Ru(0001), with a full layer of H in fcc hollows, Cl atom (bonded to 3 Ru of the surface) of adsorbed atomic Cl, coverage 0.99 per nm²
functional: r2SCAN+rVV10
shortest Cl–Ru bond length to the surface: 2.51 Å
largest Cl(adsorbate)–Ru(surface) bond distance: 2.52 Å
Δz above the uppermost heavy atom of the adsorbate-free surface: 2.0 Å